DFT results

Sc5Pd4Ag (P4/mmm), neutral scandium vacancy (V_{Sc}), 2g site at (0, 0, 0.39), under Sc-rich conditions / r2SCAN meta-GGA / formation energy: 1.91 eV
Pt3Pb2Se2(1 3 0) (Cmcm), Se (out of Pt2Se) termination above Pt, Pb, 2 Pt (out of Pt2Se) and Se / r2SCAN meta-GGA / tensile surface stress averaged over directions: 0.4 N/m
moissanite-6H (SiC), (11-20) slab, SiC termination above SiC / r2SCAN meta-GGA / filled surface states above valence top: 0.42 eV / empty surface states below conduction bottom: 0.85 eV / tensile surface stress averaged over directions: -1.2 N/m
α-ZnSO4, substitutional magnesium impurity at the zinc site (Mg_{Zn}), Δμ at the growth limit of lowest defect ΔHf / r²SCAN with HSE06 band edges (remark: By its imaginary polar vibration the perfect crystal would distort at 0 K, and these numbers are for the undistorted form) / formation energy with Fermi level at valence band top (charge 0): -0.07 eV
HfCoGe (Pnma), (001) surface, ending in Co over Ge / r2SCAN meta-GGA / outer atoms move out from slab middle (Co): -0.08 Å
Sr2YAlTe5 (Cmc21), substitutional lanthanum impurity at the strontium site (La_{Sr}), 4a site (0, 0.12, 0), most favorable growth conditions for the defect / r²SCAN+rVV10 with HSE06 band edges (remark: further charges may be stable) / formation energy with Fermi level in mid gap: -0.22 eV
thortveitite-type In2Si2O7, substitutional phosphorus impurity at the silicon site (P_{Si}), Δμ at the growth limit of lowest defect ΔHf / r²SCAN with HSE06 band edges / formation energy with Fermi level in mid gap: -1.06 eV
Ru2HfSi (Fm-3m), (100) surface, ending in half a plane of Ru over HfSi / r2SCAN meta-GGA / work function: 3.38 eV